r²SCAN+rVV10 predicts that the etch step (*Si)2SiF2 + HCl(g) → (*Si)SiClF2 + *SiH (HCl breaking the Si-Si back bond; once the site has reacted with 1 HF) on Si(111), with one H on each top Si atom (1.15 nm² cell) has a length of the new Si-Cl bond in the product of 2.05 Å and a length of the new Si-H bond in the product of 1.48 Å.

r²SCAN+rVV10 predicts that the etch step (*O)3Si(SH) + HCl(g) → (*O)2SiCl(SH) + *OH (HCl breaking the Si-O back bond) on hydroxylated (101) face of α-cristobalite (SiO2) bearing 4.9 Q³ silanols per nm² (simulation box with 1.63 nm² in-plane area) has a length of the new Si-Cl bond in the product of 2.06 Å and a length of the new O-H bond in the product of 0.96 Å.